First-principles data

orthorhombic In₄Se₃ (tetraindium triselenide) (Pnnm, #58); HSE06 with spin-orbit coupling; bandgap calculated using HSE06 with SOC 0.59 eV; spin splitting at the top of the valence band with the HSE06 hybrid functional 0.000 meV; VBM k-linear spin-splitting strength (HSE06+SOC) 0.00 eV Å; HSE06 Rashba fraction of the VBM spin texture 0.00 %; CBM spin splitting (HSE06) 0.000 meV; linear spin-splitting coefficient at the conduction band minimum (HSE06) 0.00 eV Å [experiment: band gap 0.65 eV (approximate)]
Ag2HgSnSe4 (I-4); HSE06 with spin-orbit coupling; bandgap calculated using HSE06 with SOC 0.34 eV; split-off energy Δ0 at the valence-band maximum in HSE06 0.282 eV; spin splitting at the top of the valence band with the HSE06 hybrid functional 3 meV; VBM k-linear spin-splitting strength (HSE06+SOC) 0.20 eV Å; HSE06 Rashba fraction of the VBM spin texture 0.00 %; fraction of the valence-band-edge spin texture along a single axis (HSE06) 51 %